With HSE06 hybrid DFT, we obtain for a normal Si-Si bond near the SiO2/Si0.5Ge0.5(001) interface (relaxed Si0.5Ge0.5) (0.7 Å into the Si0.5Ge0.5 from interface 2, at a site bonded to 1 Ge + 1 O + 2 Si) (remark: one site in one model; shallow levels aren't counted) a stable charge across the gap of Si0.5Ge0.5 of 0.00 e.